Computed values

compound & functional & remark & second-order elastic constant C11 [GPa] & second-order elastic constant C12 [GPa] & second-order elastic constant C44 [GPa] \\
\hline
face-centered cubic Nb & GFN1-xTB (tight binding) & doubtful: the cell is unstable against strain in DFT & 35.34 & 109.0 & -25.55 \\